{"compound": "TaHfCAs", "space_group": "P-6m2, hexagonal", "method": "r²SCAN", "mean Bader charge (Hf) [e]": 1.82, "mean Bader charge (Ta) [e]": 1.62, "mean Bader charge (C) [e]": -2.09, "mean Bader charge (As) [e]": -1.34}